Simulation summary

rhombohedral Sc4Co2RuSn (space group R-3m)
functional: r²SCAN
normalized volume derivative of the magnetic moment, (V/M)(dM/dV): 1.01
bulk modulus: 99.6 GPa

Yb4Ge3O9F6 (space group Cmcm)
functional: r²SCAN
normalized volume derivative of the magnetic moment, (V/M)(dM/dV): 0.01
bulk modulus: 139 GPa

Nb3Te4Se2 (space group P3m1)
functional: r2SCAN+rVV10
normalized volume derivative of the magnetic moment, (V/M)(dM/dV): 1.44
bulk modulus: 28.6 GPa

tetragonal Y2CoPt3Ga4 (space group P-4m2)
functional: r²SCAN
normalized volume derivative of the magnetic moment, (V/M)(dM/dV): 3.67
bulk modulus: 125 GPa

VWMoCr (space group F-43m)
functional: r²SCAN
normalized volume derivative of the magnetic moment, (V/M)(dM/dV): 11.6
bulk modulus: 186 GPa

hexagonal NbFe6Ge6 (space group P6/mmm)
functional: r²SCAN
normalized volume derivative of the magnetic moment, (V/M)(dM/dV): 0.82
bulk modulus: 148 GPa

FePd2Au (space group P4/mmm)
functional: r²SCAN
normalized volume derivative of the magnetic moment, (V/M)(dM/dV): 0.20
bulk modulus: 168 GPa

tetragonal Ni5GaSi (space group P4/mmm)
functional: r²SCAN
normalized volume derivative of the magnetic moment, (V/M)(dM/dV): 3.02
bulk modulus: 196 GPa

orthorhombic Mn3Ta2Se8 (space group Pbam)
functional: r²SCAN
normalized volume derivative of the magnetic moment, (V/M)(dM/dV): 0.36
bulk modulus: 21.0 GPa

monoclinic Pd2CrSe6 (space group C2/m)
functional: r2SCAN+rVV10
normalized volume derivative of the magnetic moment, (V/M)(dM/dV): 0.34
bulk modulus: 45.8 GPa

tetragonal ordered CoGa0.5Al0.5 (space group P4/mmm)
functional: r²SCAN
normalized volume derivative of the magnetic moment, (V/M)(dM/dV): 3.14
bulk modulus: 183 GPa

Co5Rh (space group C2/m)
functional: r²SCAN
normalized volume derivative of the magnetic moment, (V/M)(dM/dV): 0.45
bulk modulus: 207 GPa

monoclinic Sr8ZnAl2 (space group C2/m)
functional: r²SCAN
normalized volume derivative of the magnetic moment, (V/M)(dM/dV): 1.21
bulk modulus: 17.8 GPa

cubic AgTi4Te8 (space group F-43m)
functional: r2SCAN+rVV10
normalized volume derivative of the magnetic moment, (V/M)(dM/dV): 0.28
bulk modulus: 45.1 GPa

hexagonal PdCrS2 (space group P6_3/mmc)
functional: r²SCAN
normalized volume derivative of the magnetic moment, (V/M)(dM/dV): 1.81
bulk modulus: 73.6 GPa

tetragonal Y4RhIn3 (space group P4/mmm)
functional: r²SCAN
normalized volume derivative of the magnetic moment, (V/M)(dM/dV): 0.80
bulk modulus: 69.8 GPa

tetragonal LaMg2GaSi (space group I4mm)
functional: r²SCAN
normalized volume derivative of the magnetic moment, (V/M)(dM/dV): 3.83
bulk modulus: 63.6 GPa

hexagonal Sc6Zr2Ag (space group P-62m)
functional: r²SCAN
normalized volume derivative of the magnetic moment, (V/M)(dM/dV): 3.60
bulk modulus: 67.7 GPa

orthorhombic YZrCo2Zn (space group Imm2)
functional: r²SCAN
normalized volume derivative of the magnetic moment, (V/M)(dM/dV): 2.85
bulk modulus: 110 GPa

hexagonal Mn2Ge (space group P-62m)
functional: r²SCAN
normalized volume derivative of the magnetic moment, (V/M)(dM/dV): 0.53
bulk modulus: 125 GPa

monoclinic Mn2CrS6 (space group C2/m)
functional: r2SCAN+rVV10
normalized volume derivative of the magnetic moment, (V/M)(dM/dV): 0.37
bulk modulus: 35.8 GPa

tetragonal MnPt4CuGa2 (space group P4/mmm)
functional: r²SCAN
normalized volume derivative of the magnetic moment, (V/M)(dM/dV): 0.40
bulk modulus: 197 GPa

ErBCO (Ba2ErCu3O7)
functional: r²SCAN
remark: 4f moments left out
normalized volume derivative of the magnetic moment, (V/M)(dM/dV): 0.06
bulk modulus: 121 GPa

Co7(HPO4)4(PO4)2 (space group P-1)
functional: r2SCAN+U
normalized volume derivative of the magnetic moment, (V/M)(dM/dV): 0.02
bulk modulus: 113 GPa